First-principles data

Task: estimate the DFT (r2SCAN) result for Sc₄MgZn₅ intermetallic [P4/mmm].
Answer: reflectance (λ = 450 nm) 50 %, reflectance (λ = 550 nm) 53 %, reflectance (λ = 633 nm) 56 % and reflectance (λ = 650 nm) 56 %

Task: estimate the DFT (r2SCAN) result for LaPt2Zn3 [C2/m].
Answer: average net Bader charge per La atom 1.68 e, average net Bader charge per Pt atom -1.32 e and average net Bader charge per Zn atom 0.32 e

Q: What does DFT (r2SCAN) give for PdAu₆Sn intermetallic [Amm2]?
A: The interband imaginary permittivity ε″ at 3 eV is 9.0 and the interband imaginary permittivity ε″ at 5 eV is 5.6.

Task: estimate the DFT (r2SCAN) result for Zr₁₁Co₄Zn₉ intermetallic [Cmmm].
Answer: magnetization M 0.10 μB/atom